According to r²SCAN+rVV10, a parallel bilayer of WS2 with its upper layer shifted 5/12 of the cell's long diagonal from AbA AbA stacking (at -2% biaxial strain, sites lettered from the bottom, anions in capitals, AbA BcB is at 1/3) (remark: not checked against measurements) has an energy relative to AbA BcB stacking of 7.21 meV per unit cell, an interlayer gap Δz between the interfacial atomic planes of 3.219 Å and an electrostatic potential step Δφ across the slab (vacuum above minus below) of -29.9 mV.